Calculated properties

* a Si dangling bond (backed by three O) near the interface of SiO2 on Si(001) (model 2), 2.6 Å into the amorphous SiO2 from interface 1, total charge 0, reaction: Si-H + H2O → Si-OH + H2: HSE06 hybrid DFT (remark: one path at one site in one model; the products have a lower arrangement; not checked against measurements) final-state energy relative to the isolated neutral passivated site and gas-phase H2O -0.78 eV
* c-ZrO2 (111) slab in vacuum (Fm-3m, 5 cation layers), each surface carrying 2 added H2O per 45 Å²: r²SCAN+rVV10 (remark: not checked against measurements; the film left that phase as it relaxed, and what it became depends on the search; sensitive to the arrangement of H) average bond length d of OH with 3 cation neighbors on the lower-vacuum-level side 2.41 angstrom, average Bader charge of OH bonded to 3 cations on the surface with the lower vacuum level -0.72 e, ⟨d(H2O–cation)⟩ for H2O bound to 1 cation (lower-vacuum-level surface) 2.33 angstrom, average partial charge (Bader) on H2O attached to 1 cation on the face where the vacuum level is lower 0.02 e
* Cu (copper) [Fm-3m], under uniaxial strain perpendicular to (100), in-plane lattice parameters fixed: r2SCAN meta-GGA frequency of the softest non-translational phonon mode in a small supercell under 12% tensile strain (negative values denote imaginary modes) 2.06 THz, frequency of the softest non-translational phonon mode in a small supercell under 15% tensile strain (negative values denote imaginary modes) 1.70 THz
* aniline adsorbed on Si(111), with one Cl on each top Si atom, molecular adsorption, coverage 0.87 nm⁻²: rev-vdW-DF2//r²SCAN+rVV10 (remark: not checked against measurements) ΔE_ads (negative means binding) -0.37 eV
* TiAl3 [I4/mmm], Cl trapped at a vacancy of Al, the lowest of the inequivalent Al sites, Cl next to 4 Ti and 8 Al, including the vacancy's formation, Cl taken from Cl2 gas, removed Al referred to the pure element: r²SCAN+rVV10 on rescaled r²SCAN geometries (remark: not checked against measurements) heat of solution without zero-point correction 1.12 eV, solution energy E_sol with r²SCAN ZPE 1.14 eV
* AlAs (aluminium arsenide) [F-43m], antiphase domain boundary on (112), laterally translated relative to the ideal structure, mean value for the two inequivalent boundaries: LDA on r²SCAN geometries (remark: not checked against measurements; the two boundaries charge each other, so it depends on their spacing) planar fault energy 1119 mJ/m²
* NiCp adsorbed on Al/Ni-terminated NiAl(110) precovered with 12.2 Al per nm², simulation cell of 1.64 nm² in the surface plane: optB88-vdW//rev-vdW-DF2 (remark: the same calculation in rev-vdW-DF2 missed its lab check on clean surfaces) formation energy E_f with respect to solid nickel and gaseous CH4 and H2 4.11 eV
* YAlGe [Cmcm], geometry optimized at the r²SCAN level, axis convention a < c < b: LAK + Boltzmann transport with a constant relaxation time (remark: the same calculation in r2SCAN missed its lab check on Hall coefficients for a constant mean free path; a component's sign depends on the scattering that is assumed; so anisotropic that a polycrystal's value can lie far from the mean) ordinary RH at 295 K (H ∥ a, low-field limit, negative if electron-like) -0.753 ×10⁻¹⁰ m³/C, ordinary RH (B ∥ b, B → 0, 295 K) -3.67 ×10⁻¹⁰ m³/C, ordinary Hall resistivity per unit field ρH/B at 295 K for weak B along c (negative for electron-like conduction) 7.88 ×10⁻¹⁰ m³/C, orientationally averaged weak-field ordinary Hall coefficient at 295 K 1.15 ×10⁻¹⁰ m³/C